Computed values

Calculations on the initial uptake of (1,3-cyclohexadiene)(p-cymene)ruthenium after the inhibitor acetic acid (100 Pa; a layer with a one-molecule gap in each cell wherever it stays, which leaves SiOCH with none) on bare Ru(0001) versus methylated amorphous SiO2 (a model of SiOCH), with 2.8 Si-CH3 and 1.4 OH per nm² (precursor at 10 Pa) with transition-state theory on optB88-vdW//r2SCAN+rVV10 (no better than guessing on published processes) (remark: r2SCAN+rVV10 missed its lab check on sticking probabilities; first steps on ideal surfaces, not a film's selectivity; one patch of a glass that a learned potential made; the limits are for a further step that takes 1 s or no time; the slab may have a lower form; this approach missed its lab check on selectivity; uptake on Ru(0001) is rough; uptake on SiOCH may be too low) yield a lower limit of log10 of the uptake rate on Ru(0001) over that on SiOCH (150 °C) of -12.9, a lower limit of log10 of the uptake rate on Ru(0001) over that on SiOCH (250 °C) of -10.3, a lower limit of log10 of the uptake rate on Ru(0001) over that on SiOCH (350 °C) of -8.6, a upper limit of log10 of the uptake rate on Ru(0001) over that on SiOCH (150 °C) of -7.2, a upper limit of log10 of the uptake rate on Ru(0001) over that on SiOCH (250 °C) of -3.3 and a upper limit of log10 of the uptake rate on Ru(0001) over that on SiOCH (350 °C) of -0.5. With rev-vdW-DF2, we obtain for an ordered monolayer of the sulfonic acid C8H18O3S (R-SO3H → RSO3* + ½ H2, R = octyl) on unmodified ruthenium (0001) (Γ = 3.17 molecules nm⁻², 1/cell) (remark: not checked against measurements) a reaction energy per molecule (from the uncoated surface and the gas, negative if favourable) of -2.27 eV, a reaction energy per area (from the uncoated surface and the gas, negative if favourable) of -7.2 eV/nm² and a work function of the uncoated surface of 5.38 eV. With r2SCAN molecular dynamics, we obtain for one impact of a neutral 5 eV H atom on Si(100)-(2×1):F with one F per dimer Si atom (incident along the normal, on a line that passes 1.31 Å from Si 2.5 Å below the top and 0.63 Å from Si 3.9 Å below the top, slab at 0 K) (remark: one trajectory, not a mean) a kinetic energy of the atoms that stay (at the run's end, after 108 fs) of 0.46 eV, a gain in potential energy (at the run's end, after 108 fs) of 0.44 eV and an energy carried off by the damping that stands for the surrounding solid (at the run's end, after 108 fs) of 0.02 eV. With r2SCAN+rVV10, we obtain for Sr-Hf co-doped wurtzite GaN with 12.5% Sr and 12.5% Hf on the cation sites (relaxed lattice parameters and positions (zero stress), one Ga₃₆Sr₆Hf₆N₄₈ SQS, no configurational averaging) a mean Born effective charge of N (perpendicular to c) of -2.76 e and a mean Born effective charge of N (along c) of -2.88 e. With PBEsol, we obtain for Ca/Hf co-doped rocksalt GaN with 16.7% Ca and 16.7% Hf on the cation sites (relaxed lattice parameters and positions (zero stress), one Ga₃₂Ca₈Hf₈N₄₈ SQS, no configurational averaging) (remark: the same calculation in r2SCAN+rVV10 missed its lab check) an energy relative to the wurtzite phase of 334.1 meV per formula unit. Calculations on the etch step Cl2(g) → Cl (held as an anion, near the surface but with no covalent bond to it) + Cl (on 1 S) (Cl2 breaking its Cl-Cl bond) on monolayer MoS2 (1.40 nm² cell) with rev-vdW-DF2//r2SCAN+rVV10 (remark: not checked against measurements; a lower path may exist) yield an activation barrier (from the adsorbed state) of 1.24 eV, a transition-state energy (relative to the separated reactants) of 0.97 eV, a reverse barrier of 0.21 eV and an overall barrier (largest rise from any state to a later one) of 1.24 eV. Calculations on the gas-phase reaction Ge(SiMe3)4 → Ge(SiMe3)3 + SiMe3 with ωB97M-V//PBE0-D3(BJ) yield a bond dissociation enthalpy at 298 K of 316.4 kJ/mol, a Gibbs energy of reaction at 298 K and 1 bar of 249 kJ/mol, a Gibbs energy of reaction at 500 K and 1 bar of 202 kJ/mol and a Gibbs energy of reaction at 700 K and 1 bar of 155 kJ/mol. Calculations on a surface O atom (bonded to Hf, and to Mo of the adsorbate; 0.7 Å above the adsorbate-free surface's top heavy atom) beside the adsorbed product of the step O-MoF5* + H2O → O-MoF4(OH)* + HF (earlier: MoF6 binds at O-H and loses F as HF) on hydroxylated monoclinic HfO₂(1̄11) surface (2.3 terminal OH/nm², 2.3 bridging OH/nm²) (adsorption density 0.76 nm⁻²) with r2SCAN ΔSCF on r2SCAN+rVV10 geometries (remark: its lab check passed, but had no case like this; the product may have lower forms) yield an initial-state part of the O 1s shift (relative to the substrate's own line) of 2.05 eV. With r2SCAN, we obtain for an In atom (with a share of the trapped electrons; neighbours O at 2.09, 2.14, 2.26 and 2.62 Å; nearest metal Ga at 2.63 Å; 2.09 Å from the defect) at an O vacancy holding one H (charge -1; as H on metal; the missing O was bonded to 2 In, 1 Ga and 1 Zn; nearest metals In at 2.1 Å, Zn at 2.1 Å, Ga at 2.1 Å, In at 2.2 Å and Zn at 3.3 Å) in a-InGaZnO (In:Ga:Zn = 2:1:3) (remark: a learned potential made the glass; metals trap two of the electrons, and in HSE06 such forms are almost never as stable as charge +1; includes a lasting rearrangement of the glass) a gain of s electrons in the atom's sphere (relative to the same atom without the defect) of 0.16. Calculations on the etch step *Ga + *OH + HBr(g) → *Ga-Br + H2O(g) (HBr turning OH into H2O) on GaAs(110), with one OH on each top Ga and one H on each top As (surface unit cell of 1.35 nm²) with ωB97M-V//r2SCAN+rVV10 (remark: not checked against measurements; the surface is metastable, as it has a lower form) yield a reaction energy (from the separated reactants to the separated products) of -1.00 eV, a reaction energy (from the separated reactants to the adsorbed products, before desorption) of -1.42 eV and a desorption energy of the gaseous product of 0.41 eV. Calculations on the electron-induced heterolysis Nb(OH)₂ → Nb(OH)⁺ + OH⁻ in the gas phase with PBE0-D3(BJ)//ωB97X-D3(BJ) (remark: not checked against measurements) yield a thermochemical threshold energy at 0 K of 10.39 eV. Calculations on Mo-doped SnO₂ (P42/mnm, 6.25% of Sn sites substituted, 1.7×10²¹ cm⁻³) (non-SOC calculation, ordered array of neutral impurities, host at its undoped r2SCAN lattice constants) with r2SCAN (remark: not checked against measurements; dopant states pin the Fermi level, so the carrier count is an estimate) yield a band velocity relative to the undoped band's (corrected for the array's band folding, conduction band, at the level that one electron per dopant would reach) of 0.92, a spectral weight kept by the unfolded band (conduction band, at the level that one electron per dopant would reach) of 86 %, a share of the band on Mo (conduction band, at the level that one electron per dopant would reach) of 4.3 % and a share of the band on the replaced atom before doping (conduction band, at the level that one electron per dopant would reach) of 3.2 %. Calculations on the encounter complex for gas-phase conversion of Co(CH₂CHCH₂)(CO)₃ and Zn(C₂H₅)₂ into Co(C₂H₅)(CO)₃ and Zn(CH₂CHCH₂)(C₂H₅) by ligand exchange (calculated as a singlet) with ωB97X-D3(BJ) yield a Zn-C distance (bond that the reaction forms) of 2.51 Å and a Zn-C Mayer bond order (bond that the reaction forms) of 0.45. Calculations on a free-standing (100) film of 5 cation layers cut from brookite (Pbca) TiO2 (indexed on a 9.2 × 5.4 × 5.1 Å cell, bare) with one-shot HSE06 on r2SCAN+rVV10 orbitals and geometries (remark: not checked against measurements; these methods wrongly put other TiO2 phases below rutile) yield an energy relative to the bulk rutile (P42/mnm) phase of 307.4 meV per cation and an energy of the crystal that it was cut from relative to the bulk rutile (P42/mnm) phase of -42.7 meV per cation. With HSE06 ΔSCF on r2SCAN+rVV10 geometries, we obtain for an N atom (in C10H23MoN3; bonded to C and Mo; accepting an H bond from O; one of 2 alike) of the adsorbed product of the step O-Mo(NtBu)2(NMe2)* + O → O-Mo(NtBu)2(NMeCH2)* + OH (earlier: Mo(NtBu)2(NMe2)2 binds at O-H and loses NMe2 as HNMe2) on α-cristobalite SiO₂(101) surface with 4.9 single silanol groups per nm² (adsorption density 0.61 nm⁻²) (remark: not checked against measurements; the product may have lower forms) a core-level N 1s binding-energy shift (relative to N bonded to C and Mo in gaseous Mo(NtBu)2(NMe2)2) of 0.45 eV. With TASK on r2SCAN geometries, we obtain for Zr-doped β-Ga₂O₃ (C2/m, 4.17% of Ga sites substituted, 1.6×10²¹ cm⁻³) (neutral impurity under periodic boundary conditions, site surrounded by 6 O, site-symmetry group m (Cs), cell held at the undoped r2SCAN lattice, without spin-orbit coupling) (remark: not checked against measurements) a Fermi level above the conduction band edge (undoped host with as many electrons in rigid bands) of 1.279 eV and a density of states at the Fermi level (undoped host with as many electrons in rigid bands) of 2.4e+21 per eV per cm³.